Simulation summary

| crystal | space group | system | method | remark | optical absorption edge taken at α = 1 μm⁻¹ [eV] |
|---|---|---|---|---|---|
| Li3FeNbO5 | Cm | gap: HSE06, wavelength: 589, thickness: 500 | r2SCAN+U with independent particles and HSE06's gap, where absorption reaches 1 per μm | by direct transitions alone, 1.01 eV above the indirect gap | 3.19 |
| thulium oxide | C2/m | gap: HSE06, wavelength: 589, thickness: 500 | PBE with independent particles and HSE06's gap, where absorption reaches 1 per μm | by direct transitions alone, 0.27 eV above the indirect gap | 6.13 |
| NaAgHgO2 | Cc | gap: HSE06, wavelength: 589, thickness: 500 | r2SCAN+rVV10 with independent particles and HSE06's gap, where absorption reaches 1 per μm | by direct transitions alone, 0.46 eV above the indirect gap | 1.85 |
| SmHoIn2O6 | Amm2 | gap: HSE06, wavelength: 589, thickness: 500 | PBE with independent particles and HSE06's gap, where absorption reaches 1 per μm | by direct transitions alone, 0.18 eV above the indirect gap | 4.39 |